formula & symmetry & method & remark & result \\
\hline
hexagonal Ti₅Si & #189 & r2SCAN & - & 3d-projected local density of states at the Fermi level per eV per titanium atom 1.09; 3p-projected local density of states at the Fermi level per eV per silicon atom 0.24 \\
monoclinic Mn₃FeAs₄ & #10 & r2SCAN & - & 4p orbital population per As atom (occupied states) 3.9; normalized first moment of the occupied As 4p projected density of states about EF -3.74 eV \\
C26H18Mn4N20O10 & P-1 & r2SCAN+rVV10 & - & 3d orbital population per Mn atom (occupied states) 5.1; normalized first moment of the occupied Mn 3d projected density of states about EF -2.37 eV; 2p orbital population per C atom (occupied states) 2.4; normalized first moment of the occupied C 2p projected density of states about EF -6.44 eV; 2p orbital population per O atom (occupied states) 4.8; normalized first moment of the occupied O 2p projected density of states about EF -5.16 eV \\
trigonal PbTiTeO₆ & #163 & HSE06 & - & computed min. direct gap 2.65 eV; computed band gap with SOC 2.61 eV; computed Eg^dir (with SOC) 2.61 eV \\
orthorhombic Li₃CaCuN₂ & #74 & r2SCAN & - & Vzz at the Ca nucleus 2.27 ×10²¹ V/m²; (Vxx − Vyy)/Vzz at the Ca site 0.90; Ca quadrupolar coupling magnitude 2.24 MHz; highest zero-field quadrupole resonance frequency of the Ca nuclei 0.438 MHz; Vzz at the Cu nucleus -10.8 ×10²¹ V/m²; (Vxx − Vyy)/Vzz at the Cu site 0.08 \\
Mg2TeSe & R-3m & r2SCAN shifted to the HSE06 gap & - & ordinary index no at 589 nm (E ⊥ c) 2.86; n (E ∥ c, λ = 589 nm) 2.80 \\
cubic HfTcRhSn & #216 & r2SCAN & - & Drude plasma energy ħΩ_p 0.64 eV; √⟨v_F²⟩ 2.99 ×10⁵ m/s; electrical resistivity times electron MFP 448 ×10⁻¹⁶ Ω m² \\
orthorhombic Dy₃Tl₅ & #63 & r2SCAN & metallic, and in good metals electrons carry most of the heat & ratio of bulk to shear moduli (K/G) 2.59; vl 2.82 km s⁻¹; shear-wave speed cs 1.42 km s⁻¹; mean acoustic wave velocity 1.60 km s⁻¹; Debye temperature 160 K; minimum lattice thermal conductivity 0.36 W/mK \\